DFT results

DFT-LDA predicts that GeSb2Se4 in R-3m (-2.25% uniaxial strain along [0001]) has a lowest ω_opt(Γ) (< 0 if imaginary) of 46.75 1/cm.